First-principles data

Compound; Symmetry; System; Theory; Remark; Result; measured
monoclinic Rb2KTlI4; P2/m, No. 10; -; HSE06; -; calculated min. direct gap 4.306 eV; -
rhombohedral In2Al3P2Sb3; R3m, No. 160; 1 GPa; HSE06; -; calculated min. direct gap 0.507 eV; -
tetragonal SrAu2O4; I41/a, No. 88; -; HISS+SOC; -; calculated min. direct gap 4.149 eV; -
4H-SiC; P63mc; -; rSCAN; -; calculated min. direct gap 3.797 eV; SiC (3C, F-43m): smallest direct gap = 5.8 eV (X5v-X1c critical point transition, assigned with band calculation, reflectivity)
wurtsalt ZnZrN2; -; +3% biaxial strain parallel to (0001); HSE06; -; calculated min. direct gap 3.569 eV; -
MgHg2Zn3Se6; P3m1; -; optB88-vdW; doubtful: the gap is so narrow that the bands may be crossed or inverted; calculated min. direct gap 0.026 eV; -
BeCuAs; R-3m; on the lattice of BeCuP; HSE06; -; calculated min. direct gap 2.204 eV; -
tetragonal Sr2ScO3Cl; P4/nmm, No. 129; uniaxial strain ε = +3% along [110]; MS1; -; calculated min. direct gap 4.746 eV; -
tetragonal Cs2PbCl2At2; I4/mmm, No. 139; 6 GPa; HSE12s; -; calculated min. direct gap 2.405 eV; -
trigonal Cd6Zn2SSe7; P3m1, No. 156; +4.5% biaxial strain parallel to (0001); HISS; -; "calculated min. direct gap 1.987 eV; energy difference ΔE with respect to the unstrained lattice 30.82 meV per atom; mean biaxial stress (tension positive) 3.926 GPa"; -
orthorhombic PbSi4C5; Imm2, No. 44; -; DD-r2SCANH; -; calculated min. direct gap 1.765 eV; -
orthorhombic Ca4SSe3; Pmmm, No. 47; -; r2SCAN+SOC; -; calculated min. direct gap 2.436 eV; -
orthorhombic In2Ga2P3As; Cmm2, No. 35; -; HISS+SOC; -; calculated min. direct gap 1.778 eV; -
monoclinic In4BAs2PSb2; Cm, No. 8; -0.8% biaxial strain parallel to (001); HSE12s+SOC; -; "calculated min. direct gap 0.385 eV; energy difference ΔE with respect to the unstrained lattice 1.226 meV per atom; mean biaxial stress (tension positive) -0.936 GPa"; -
tetragonal BaFCl; P4/nmm, No. 129; in the EuFCl lattice; mBEEF; -; calculated min. direct gap 6.090 eV; -
hexagonal LiCdAs; P63mc, No. 186; -; HSE06; -; calculated min. direct gap 0.470 eV; -